DFT results

Calculations on a Zn atom (bonded to 4 O; 2.51 Å from the defect) (the lower in coupling of 2 such) at interstitial H (charge -1; as a hydroxyl; nearest metals Zn at 2.5 Å, Zn at 2.5 Å, Zn at 2.6 Å, Zn at 2.6 Å and Zn at 3.1 Å) in non-crystalline Ga-Zn oxide of metal composition Ga:Zn = 1:5 with r²SCAN (remark: such values missed their lab check; a learned potential made the glass; metals trap two of the electrons, and in HSE06 such forms are almost never as stable as charge +1; includes a lasting rearrangement of the glass) yield a ⁶⁷Zn quadrupole coupling constant (C_Q) of -18.7 MHz and an asymmetry parameter η of the electric field gradient tensor of 0.70.

With LAK on r2SCAN geometries, we obtain for a Zn atom (bonded to 4 O at 1.94 to 2.05 Å) in a-InGaZnO (In:Ga:Zn = 1:3:2) (defect-free, quenched sample 3) (remark: such values missed their lab check; a learned potential made the glass) a ⁶⁷Zn quadrupole coupling constant (C_Q) of 14.2 MHz.

Calculations on a Zn atom (bonded to 4 O at 1.87 to 2.03 Å) in a-InGaZnO (In:Ga:Zn = 4:2:3) (defect-free, quenched sample 3) with LAK on r2SCAN geometries (remark: such values missed their lab check; a learned potential made the glass) yield a ⁶⁷Zn quadrupole coupling constant (C_Q) of -17.4 MHz.

With LAK on r2SCAN geometries, we obtain for a Zn atom (bonded to 5 O; 3.95 Å from the defect) at interstitial H (charge -1; as H on metal; nearest metals Ga at 1.7 Å, Ga at 1.7 Å, Ga at 2.8 Å, Ga at 3.1 Å and Zn at 3.3 Å) in amorphous In-Ga-Zn oxide (In:Ga:Zn = 2:1:1) (remark: such values missed their lab check; a learned potential made the glass; usually not the lowest form at this charge) a ⁶⁷Zn quadrupole coupling constant (C_Q) of 21.1 MHz.

Calculations on a Zn atom (bonded to 5 O at 1.94 to 2.11 Å) in non-crystalline In-Zn oxide of metal composition In:Zn = 1:2 (defect-free, quenched sample 1) with LAK on r2SCAN geometries (remark: such values missed their lab check; a learned potential made the glass) yield a ⁶⁷Zn quadrupole coupling constant (C_Q) of 11.1 MHz.

Calculations on a Zn atom (bonded to 4 O; 2.90 Å from the defect) at interstitial H (charge +1; as a hydroxyl; nearest metals Zn at 2.5 Å, In at 2.6 Å, In at 2.6 Å, Zn at 2.6 Å and Zn at 2.9 Å) in amorphous In-Zn oxide (In:Zn = 1:1) with LAK on r2SCAN geometries (remark: such values missed their lab check; a learned potential made the glass; includes a lasting rearrangement of the glass) yield a ⁶⁷Zn quadrupole coupling constant (C_Q) of -23.6 MHz.

With r²SCAN, we obtain for a Zn atom (neighbours O at 1.94, 1.96 and 2.08 Å; H at 1.58 Å; nearest metal Zn at 3.02 Å; 1.58 Å from the defect) at interstitial H (charge -1; as H on metal; nearest metals Zn at 1.6 Å, Zn at 1.7 Å, Zn at 3.0 Å, Ga at 3.1 Å and Zn at 3.2 Å) in amorphous-phase InGaZnO4 (remark: such values missed their lab check; a learned potential made the glass; usually not the lowest form at this charge) a ⁶⁷Zn quadrupole coupling constant (C_Q) of -19.5 MHz and an asymmetry parameter η of the electric field gradient tensor of 0.62.

With r²SCAN, we obtain for a Zn atom (bonded to 5 O; to 4 O without the defect; 2.30 Å from the defect) at interstitial H (charge -1; as a hydroxyl; nearest metals Zn at 2.3 Å, Zn at 2.5 Å, Zn at 2.6 Å, In at 2.7 Å and Zn at 3.0 Å) in non-crystalline In-Zn oxide of metal composition In:Zn = 1:3 (remark: such values missed their lab check; a learned potential made the glass; it may ionize in a larger cell; metals trap two of the electrons, and in HSE06 such forms are almost never as stable as charge +1) a ⁶⁷Zn quadrupole coupling constant (C_Q) of 18.3 MHz and an asymmetry parameter η of the electric field gradient tensor of 0.53.

With LAK on r2SCAN geometries, we obtain for a Zn atom (bonded to 5 O at 1.98 to 2.17 Å) in a-InGaZnO (In:Ga:Zn = 5:1:3) (defect-free, quenched sample 2) (remark: such values missed their lab check; a learned potential made the glass) a ⁶⁷Zn quadrupole coupling constant (C_Q) of 19.4 MHz.

With LAK on r2SCAN geometries, we obtain for a Zn atom (bonded to 4 O; 3.80 Å from the defect) at interstitial H (charge +1; as a hydroxyl; nearest metals Zn at 2.2 Å, Zn at 2.4 Å, Zn at 2.4 Å, Ga at 2.6 Å and Zn at 2.8 Å) in a-InGaZnO (In:Ga:Zn = 1:3:6) (remark: such values missed their lab check; a learned potential made the glass; includes a lasting rearrangement of the glass; the sign means little, as η is near 1) a ⁶⁷Zn quadrupole coupling constant (C_Q) of 14.6 MHz.

Calculations on a Zn atom (bonded to 4 O at 1.89 to 2.07 Å) in non-crystalline Ga-Zn oxide of metal composition Ga:Zn = 1:2 (defect-free, quenched sample 2) with r2SCAN with semicore states (remark: such values missed their lab check; a learned potential made the glass; the sign means little, as η is near 1) yield a ⁶⁷Zn quadrupole coupling constant (C_Q) of 23.1 MHz.

Calculations on a Zn atom (bonded to 4 O; 3.66 Å from the defect) at an O vacancy holding one H (charge +1; as H on metal; the missing O was bonded to 4 Zn; nearest metals Zn at 2.0 Å, Zn at 2.1 Å, Zn at 2.2 Å, Zn at 2.6 Å and Zn at 3.6 Å) in non-crystalline In-Zn oxide of metal composition In:Zn = 1:5 with LAK on r2SCAN geometries (remark: such values missed their lab check; a learned potential made the glass; includes a lasting rearrangement of the glass) yield a ⁶⁷Zn quadrupole coupling constant (C_Q) of 24.3 MHz.

Calculations on a Zn atom (bonded to 4 O at 1.94 to 2.15 Å) in amorphous In-Ga-Zn oxide (In:Ga:Zn = 10:1:1) (defect-free, quenched sample 2) with HSE06 on r2SCAN geometries (remark: such values missed their lab check; a learned potential made the glass) yield a ⁶⁷Zn quadrupole coupling constant (C_Q) of 37.8 MHz.

With LAK on r2SCAN geometries, we obtain for a Zn atom (neighbours O at 1.85, 1.89 and 1.96 Å; nearest metal Zn at 2.98 Å; 2.19 Å from the defect) at an O vacancy (charge +2; the missing O was bonded to 1 In and 2 Zn; nearest metals Zn at 2.2 Å, In at 2.6 Å, Zn at 2.9 Å, Zn at 3.2 Å and In at 3.2 Å) in amorphous In-Ga-Zn oxide (In:Ga:Zn = 3:1:2) (remark: such values missed their lab check; a learned potential made the glass) a ⁶⁷Zn quadrupole coupling constant (C_Q) of 55.3 MHz and an asymmetry parameter η of the electric field gradient tensor of 0.30.

Calculations on a Zn atom (bonded to 4 O at 1.95 to 2.00 Å) (the lower in coupling of 2 such) in a-InGaZnO (In:Ga:Zn = 5:1:6) (defect-free, quenched sample 1) with r2SCAN with semicore states (remark: such values missed their lab check; a learned potential made the glass) yield a ⁶⁷Zn quadrupole coupling constant (C_Q) of -8.4 MHz.

With r²SCAN, we obtain for a Zn atom (neighbours O at 1.93, 2.02 and 2.03 Å; H at 1.63 Å; nearest metal Zn at 2.88 Å; 1.63 Å from the defect) at interstitial H (charge -1; as H on metal; nearest metals Zn at 1.6 Å, In at 2.1 Å, In at 3.1 Å, In at 3.6 Å and Zn at 3.6 Å) in amorphous In-Zn oxide (In:Zn = 2:1) (remark: such values missed their lab check; a learned potential made the glass; usually not the lowest form at this charge) a ⁶⁷Zn quadrupole coupling constant (C_Q) of 19.8 MHz and an asymmetry parameter η of the electric field gradient tensor of 0.55.

Calculations on a Zn atom (bonded to 5 O; 3.57 Å from the defect) at an O vacancy holding one H (charge -1; as H on metal; the missing O was bonded to 2 In and 2 Zn; nearest metals Zn at 1.9 Å, In at 1.9 Å, Zn at 2.3 Å, In at 2.6 Å and Zn at 3.7 Å) in a-InGaZnO (In:Ga:Zn = 2:1:3) with LAK on r2SCAN geometries (remark: such values missed their lab check; a learned potential made the glass; it may ionize in a larger cell; metals trap two of the electrons, and in HSE06 such forms are almost never as stable as charge +1) yield a ⁶⁷Zn quadrupole coupling constant (C_Q) of 15.3 MHz.

Calculations on a Zn atom (bonded to 4 O; 3.08 Å from the defect) at an O vacancy holding one H (charge -1; as H on metal; the missing O was bonded to 2 Ga and 1 Zn; nearest metals Ga at 1.9 Å, Zn at 1.9 Å, Ga at 2.4 Å, Zn at 3.2 Å and Ga at 3.3 Å) in non-crystalline Ga-Zn oxide of metal composition Ga:Zn = 1:1 with HSE06 on r2SCAN geometries (remark: such values missed their lab check; a learned potential made the glass; metals trap two of the electrons, and in HSE06 such forms are almost never as stable as charge +1) yield a ⁶⁷Zn quadrupole coupling constant (C_Q) of -22.1 MHz.

With HSE06 on r2SCAN geometries, we obtain for a Zn atom (bonded to 4 O; 3.69 Å from the defect) at interstitial H (charge -1; as a hydroxyl; nearest metals In at 2.6 Å, In at 2.6 Å, In at 2.8 Å, Zn at 3.1 Å and In at 3.2 Å) in a-InGaZnO (In:Ga:Zn = 2:2:1) (remark: such values missed their lab check; a learned potential made the glass; metals trap two of the electrons, and in HSE06 such forms are almost never as stable as charge +1; includes a lasting rearrangement of the glass) a ⁶⁷Zn quadrupole coupling constant (C_Q) of 17.3 MHz.

Calculations on a Zn atom (bonded to 4 O at 1.93 to 2.01 Å) in a-InGaZnO (In:Ga:Zn = 1:2:1) (defect-free, quenched sample 1) with HSE06 on r2SCAN geometries (remark: such values missed their lab check; a learned potential made the glass) yield a ⁶⁷Zn quadrupole coupling constant (C_Q) of -15.6 MHz.